Simulation summary

- trigonal Y₂HfO₄F₂(0001) surface [P3̄m1]: r²SCAN+rVV10 surface energy 0.58 J/m²
- monoclinic scandium gallium oxide (Sc₃Ga₅O₁₂) [P2₁/m], (100) slab: r2SCAN surface energy 0.69 J/m²
- orthorhombic rhodium indium telluride (RhIn₃Te) [Pnma], (001) slab: PBEsol (remark: perhaps lowered by a distortion) surface energy 0.28 J/m²
- Y6Hf7P14 [R-3], (21-34) surface: r2SCAN surface energy 0.83 J/m²